formula, space group, theory, "bandgap difference (lowest direct − fundamental, DD-r2SCANH) [eV]"
barium carbonate, P-6c2, DD-r2SCANH with spin-orbit coupling, 0.00
LaMgGaTe4, I-4, DD-r2SCANH with spin-orbit coupling, 0.00
half-Heusler LiMgP, -, DD-r2SCANH, 1.29
CaSeO4, Ima2, DD-r2SCANH with spin-orbit coupling, 0.12
LiTlBr4, I-4, DD-r2SCANH with spin-orbit coupling, 0.00
CsRb5Te3, Pnma, DD-r2SCANH with spin-orbit coupling, 0.00
KGa3Te8Cl12, R32, DD-r2SCANH with spin-orbit coupling, 0.01
zinc aluminum selenide, P-42c, DD-r2SCANH with spin-orbit coupling, 0.00
β-C2S, P2_1/c, DD-r2SCANH, 0.00
Ca2SnS4, I-4, DD-r2SCANH with spin-orbit coupling, 0.08
BiHg3Se4I, P6_3mc, DD-r2SCANH with spin-orbit coupling, 0.00
CaSO4, P3121, DD-r2SCANH, 0.31
GaTi2TaO8, P2/m, DD-r2SCANH with spin-orbit coupling, 0.00
phenacite-type germanium(IV) nitride, -, DD-r2SCANH with spin-orbit coupling, 0.00
ilmenite-type magnesium metasilicate, -, DD-r2SCANH, 0.10
Si3P2H6, I2_13, DD-r2SCANH, 0.07